First-principles data

Formula  Space group  Method  C<sub>44</sub> [GPa]  ν<sub>H</sub>  Isotropic aggregate V<sub>P</sub> [km s⁻¹]  v<sub>t</sub> (polycrystal) [km s⁻¹]  Debye temperature from elastic constants [K]
ScGa3C3  P63/mmc  PET-OMat-S (machine-learned potential)  98.20  0.192  7.223  4.461  634.6